First-principles data

At the HSE06 hybrid DFT level, interstitial H in the near-interface region of the Al2O3/Al0.25Ga0.75N(0001) system (4.6 Å into the Al0.25Ga0.75N from interface 1, the Ga face, (0001), of Al0.25Ga0.75N against Al2O3, bonded to 1 N at charge +1, bonded to 1 Al + 2 Ga at charge -1) (remark: one site in one model; its depth differs with its charge; this method missed its lab check) shows a transition level above valence band of Al0.25Ga0.75N (+1/-1) of 2.94 eV, a transition level below conduction band of Al0.25Ga0.75N (+1/-1) of 0.77 eV, a transition level above valence band of amorphous Al2O3 (+1/-1) of 3.15 eV and a transition level below conduction band of amorphous Al2O3 (+1/-1) of 2.29 eV.